DFT results

## amorphous Te-Sb-Se (20 at.% Sb and 14 at.% Se, balance Te)
r2SCAN with HSE06's shift results
remark: a learned potential made the glass
index of refraction (n) for 1550 nm light: 4.729

## Co-B glass (32 at.% B, balance Co)
r2SCAN meta-GGA results
remark: a learned potential made the glass
volumetric mass density: 8.026 g cm⁻³
average atomic coordination: 11.86
bond length (mean): 2.334 angstrom
per-atom formation energy: -0.023 eV atom⁻¹

## amorphous Ta79Si12La9 oxide
r2SCAN+rVV10 results
remark: a learned potential made the glass; this method failed its lab check; its conductivities tend to be low
AF thermal conductivity at 600 K: 0.770 W/m-K

## amorphous Y3Al5O12
r2SCAN+rVV10 results
remark: a learned potential made the glass
Cahill-Pohl minimum thermal conductivity at 300 K: 1.2 W/m-K
high-temperature k_min from the Cahill model: 1.4 W/m-K
longitudinal wave velocity: 6.58 km/s
transverse elastic wave velocity: 3.42 km/s

## amorphous Se-As-Ga (24 at.% As and 8 at.% Ga, balance Se)
r2SCAN with HSE06's shift results
remark: a learned potential made the glass
index of refraction (n) for 1550 nm light: 2.774

## amorphous Y-Zr-Si-O (cation ratio Y:Zr:Si = 76:17:7)
r2SCAN+rVV10 results
remark: a learned potential made the glass
Cahill-Pohl minimum thermal conductivity at 300 K: 1.0 W/m-K
high-temperature k_min from the Cahill model: 1.2 W/m-K
longitudinal wave velocity: 5.83 km/s
transverse elastic wave velocity: 3.06 km/s

## amorphous Si72Al28 oxynitride with 37% N
r2SCAN+rVV10 results
remark: a learned potential made the glass; this method failed its lab check; its conductivities tend to be low
AF thermal conductivity at 600 K: 1.42 W/m-K

## amorphous C:H (5 at.% H, mass density 2.440 g cm⁻³)
r2SCAN+rVV10 results
remark: a learned potential made the glass
isochoric specific heat capacity from harmonic phonons at 500 K: 1.29 J/g·K
isochoric specific heat capacity from harmonic phonons at 600 K: 1.47 J/g·K

## amorphous Al-Ba-O (cation ratio Al:Ba = 79:21)
r2SCAN+rVV10 results
remark: a learned potential made the glass
Cahill-Pohl minimum thermal conductivity at 300 K: 0.99 W/m-K
high-temperature k_min from the Cahill model: 1.1 W/m-K
longitudinal wave velocity: 5.65 km/s
transverse elastic wave velocity: 3.06 km/s

## amorphous (Ti0.72Si0.28)O2
r2SCAN+rVV10 results
remark: a learned potential made the glass
isochoric specific heat capacity from harmonic phonons at 100 K: 0.248 J/g·K
isochoric specific heat capacity from harmonic phonons at 150 K: 0.398 J/g·K
isochoric specific heat capacity from harmonic phonons at 200 K: 0.520 J/g·K
isochoric specific heat capacity from harmonic phonons at 250 K: 0.616 J/g·K
isochoric specific heat capacity from harmonic phonons at 300 K: 0.690 J/g·K
isochoric specific heat capacity from harmonic phonons at 400 K: 0.791 J/g·K

## amorphous hafnium aluminum oxide (Hf0.64Al0.36O1.82)
r2SCAN+rVV10 results
remark: a learned potential made the glass; this method failed its lab check; its conductivities tend to be low
AF thermal conductivity at 600 K: 1.05 W/m-K

## amorphous Te-S-Ge (35 at.% S and 15 at.% Ge, balance Te)
r2SCAN+rVV10 results
remark: a learned potential made the glass; the alloy has partly unmixed
isochoric specific heat capacity from harmonic phonons at 500 K: 0.283 J/g·K
isochoric specific heat capacity from harmonic phonons at 600 K: 0.285 J/g·K